First-principles data

[isotropic Eliashberg theory in PBEsol] Nb5Bi2 (I4/mmm): isotropic Migdal–Eliashberg critical temperature = 2.1 K
[hybrid DFT (HSE06)] SrAgAs (P63/mmc): calculated E_gap = 0.4 eV